compound, symmetry, case, theory, result
SrTa2S4, Pmm2, temperature: 300, Boltzmann equation in PBEsol, mean lattice thermal conductivity at 300 K by the Boltzmann equation in PBEsol 12.73 W/(m K)
behierite (tantalum borate), -, "temperature: 300, grain: 20", Boltzmann equation in PBEsol, mean lattice thermal conductivity at 300 K by the Boltzmann equation in PBEsol 46.20 W/(m K); mean lattice thermal conductivity in grains of 20 nm at 300 K by the Boltzmann equation in PBEsol 8.71 W/(m K)
hexagonal sodium rhodium oxide (NaRhO2), "P6_3/mmc, hexagonal", temperature: 300, Boltzmann equation in PBEsol, mean lattice thermal conductivity at 300 K by the Boltzmann equation in PBEsol 29.74 W/(m K)
tetragonal LaZnPO, "P4/nmm, tetragonal", -, Boltzmann equation in PBEsol, mean lattice thermal conductivity at 300 K by the Boltzmann equation in PBEsol 8.24 W/(m K)
orthorhombic CsWO2(AsO4), "Fddd, orthorhombic", temperature: 300, Boltzmann equation in PBEsol, "mean lattice thermal conductivity at 300 K by the Boltzmann equation in PBEsol 0.78 W/(m K); lattice thermal conductivity in its worst direction at 300 K by the Boltzmann equation in PBEsol 0.59 W/(m K); ratio of the best direction's lattice thermal conductivity to the worst's at 300 K by the Boltzmann equation in PBEsol 1.61; mean width of the phonons, as a share of their frequency, at 300 K by the Boltzmann equation in PBEsol 6.6 %; share of the lattice thermal conductivity that is tunnelling between modes at 300 K by the Boltzmann equation in PBEsol 48 %"
SrGeS2, P21/m, temperature: 300, Boltzmann equation in PBEsol, mean lattice thermal conductivity at 300 K by the Boltzmann equation in PBEsol 4.25 W/(m K)
tetragonal barium calcium tungstate, "I4/m, tetragonal", temperature: 300, Boltzmann equation in PBEsol, mean lattice thermal conductivity at 300 K by the Boltzmann equation in PBEsol 1.15 W/(m K)
orthorhombic barium strontium uranium nitride (BaSr2UN4), "Fmm2, orthorhombic", -, Boltzmann equation in PBEsol, mean lattice thermal conductivity at 300 K by the Boltzmann equation in PBEsol 2.40 W/(m K)
rhombohedral indium(III) fluoride, "R-3c, rhombohedral", temperature: 300, Boltzmann equation in PBEsol, mean lattice thermal conductivity at 300 K by the Boltzmann equation in PBEsol 3.83 W/(m K)
NaIrSeS, P3m1, temperature: 300, Boltzmann equation in PBEsol, mean lattice thermal conductivity at 300 K by the Boltzmann equation in PBEsol 10.75 W/(m K)
marcasite-type OsP2, Pnnm, temperature: 300, Boltzmann equation in PBEsol, mean lattice thermal conductivity at 300 K by the Boltzmann equation in PBEsol 43.92 W/(m K)